DFT results

Task: estimate the r²SCAN on HSE06 geometries result for a chromium dopant on a lanthanum site in A-type La<sub>2</sub>O<sub>3</sub> (charge 0, spin 3/2, about Cs symmetry, nucleus: Cr with 4 O at 1.86 to 1.94 Å, part of the defect and with the most spin).
Answer: ∫(ρ↑ − ρ↓) dV over the atom's Voronoi cell 2.729 electrons

Task: estimate the PBEsol on HSE06 geometries result for Hf on Y's site next to Hf on Y's site in cubic Y2O3 (Ia-3) (charge -1, spin 1/2, on the Y site with 6 O at a mean 2.28 Å and the Y site with 6 O at a mean 2.28 Å, about C1 symmetry, nucleus: Y with 6 O at 2.28 to 2.36 Å, 3.84 Å from the atom with the most spin).
Answer: ∫(ρ↑ − ρ↓) dV over the atom's Voronoi cell 0.132 electrons

Task: estimate the HSE06 hybrid DFT result for Al on Sn's site next to N on O's site in rutile SnO2 (P42/mnm) (charge -1, spin 1/2, about C2v symmetry, nucleus: Sn with 6 O at 2.04 to 2.07 Å, 4.78 Å from the atom with the most spin).
Answer: ∫(ρ↑ − ρ↓) dV over the atom's Voronoi cell -0.001 electrons and PAW-sphere s spin population of the atom -0.001 electrons

Q: What does r²SCAN on HSE06 geometries give for fluorine in an interstitial position neighboring a manganese dopant on a gallium site in wurtzite GaN (charge -1, spin 2, about Cs symmetry, nucleus: Mn with 1 F at 1.82 Å and 4 N at 1.95 to 2.08 Å, part of the defect and with the most spin)?
A: The ∫(ρ↑ − ρ↓) dV over the atom's Voronoi cell is 3.689 electrons.

Task: estimate the DD-PBE0 on HSE06 geometries result for a gallium vacancy neighboring a silicon dopant on a gallium site in 3C-GaP (charge 0, spin 1, about Cs symmetry, nucleus: P with 3 Ga at 2.33 to 2.35 Å, 3.59 Å from the atom with the most spin).
Answer: ∫(ρ↑ − ρ↓) dV over the atom's Voronoi cell 0.160 electrons

Q: What does r²SCAN on HSE06 geometries give for a nitrogen dopant on an oxygen site neighboring a lanthanum dopant on a zirconium site in monoclinic ZrO<sub>2</sub> (charge +3, spin 1/2, on the O site with 3 Zr at a mean 2.09 Å, about C1 symmetry, nucleus: La with 6 O at 2.21 to 2.43 Å and 1 N at 3.00 Å, part of the defect, 3.0 Å from the atom with the most spin)?
A: The ∫(ρ↑ − ρ↓) dV over the atom's Voronoi cell is -0.001 electrons.

Q: What does HSE06 hybrid DFT give for a chromium dopant on a silicon site in beta-SiC (3C polytype, charge +1, spin 1/2, about D2d symmetry, nucleus: Cr with 4 C at 1.89 to 1.90 Å, part of the defect and with the most spin)?
A: The ∫(ρ↑ − ρ↓) dV over the atom's Voronoi cell is 1.263 electrons, the PAW-sphere s spin population of the atom is 0.013 electrons, the p-orbital spin population in the atom's PAW sphere is -0.010 electrons and the N<sub>d</sub>↑ − N<sub>d</sub>↓ in the atom's PAW sphere is 1.245 electrons.

Q: What does PBEsol on HSE06 geometries give for N on O's site next to Si on Hf's site in HfSiO4 (I41/amd) (charge -2, spin 1/2, about C1 symmetry, nucleus: Hf with 7 O at 2.12 to 2.29 Å and 1 N at 2.15 Å, 3.05 Å from the atom with the most spin)?
A: The ∫(ρ↑ − ρ↓) dV over the atom's Voronoi cell is 0.005 electrons.

Q: What does r²SCAN on HSE06 geometries give for a strontium dopant on a hafnium site neighboring a fluorine dopant on an oxygen site in baddeleyite-type HfO<sub>2</sub> (charge 0, spin 1/2, on the O site with 3 Hf at a mean 2.08 Å, about C1 symmetry, nucleus: Hf with 7 O at 2.04 to 2.23 Å, 3.08 Å from the atom with the most spin) (remark: this charge is never the stable one)?
A: The ∫(ρ↑ − ρ↓) dV over the atom's Voronoi cell is -0.004 electrons.

Task: estimate the PBEsol on HSE06 geometries result for a substitutional silicon impurity neighboring a substitutional beryllium impurity in cubic diamond (C) (charge -1, spin 1/2, about C3v symmetry, nucleus: Si with 3 C at 1.75 Å and 1 Be at 1.86 Å, part of the defect and with the most spin).
Answer: ∫(ρ↑ − ρ↓) dV over the atom's Voronoi cell 0.262 electrons

Task: estimate the DD-PBE0 on HSE06 geometries result for a sulfur dopant on an oxygen site neighboring a germanium dopant on a silicon site in alpha-quartz SiO<sub>2</sub> (P3<sub>2</sub>21, No. 154) (charge +1, spin 1/2, about C1 symmetry, nucleus: Si with 3 O at 1.58 to 1.59 Å and 1 S at 2.18 Å, 2.18 Å from the atom with the most spin).
Answer: ∫(ρ↑ − ρ↓) dV over the atom's Voronoi cell -0.002 electrons

Task: estimate the PBEsol on HSE06 geometries result for hydrogen in an interstitial position neighboring a titanium dopant on a gallium site in monoclinic Ga<sub>2</sub>O<sub>3</sub> (charge +1, spin 1/2, on the Ga site with 6 O at a mean 2.00 Å, about C1 symmetry, nucleus: Ga with 4 O at 1.83 to 1.86 Å, 3.33 Å from the atom with the most spin).
Answer: ∫(ρ↑ − ρ↓) dV over the atom's Voronoi cell 0.002 electrons